DFT results

| compound | space group | case | functional | calculated energy band gap [eV] |
|---|---|---|---|---|
| C4H12Br4FeAs | F-43m | under +3% shear between [001] and [110] | r²SCAN+rVV10 | 1.89 |